Computed values

## interstitial O2 in an amorphous In–Ga–Zn oxide with atomic ratio In:Ga:Zn = 4:2:3
r2SCAN results
remark: a learned potential made the glass; not checked against measurements, and a related check on crystals missed
standard deviation of the effective U across sites neighboring voids: 0.15 eV